{"formula": "SrGeOS", "sg": "Pbcm", "xc": "r2SCAN", "average Bader volume per Sr atom [Å^3]": 18.5, "average Bader volume per Ge atom [Å^3]": 20.3, "average Bader volume per O atom [Å^3]": 15.3, "average Bader volume per S atom [Å^3]": 33.1}
{"formula": "C10H14O5", "sg": "P-1", "xc": "r²SCAN+rVV10", "average Bader volume per C atom [Å^3]": 8.2, "average Bader volume per H atom [Å^3]": 5.8, "average Bader volume per O atom [Å^3]": 16.0}
{"formula": "Fe6NiIr", "sg": "P4/mmm", "xc": "r2SCAN", "average Bader volume per Fe atom [Å^3]": 11.0, "average Bader volume per Ni atom [Å^3]": 12.7, "average Bader volume per Ir atom [Å^3]": 18.5}
{"formula": "CaFeF5", "sg": "C2/c", "xc": "r²SCAN+U", "average Bader volume per Ca atom [Å^3]": 11.8, "average Bader volume per Fe atom [Å^3]": 7.2, "average Bader volume per F atom [Å^3]": 16.3}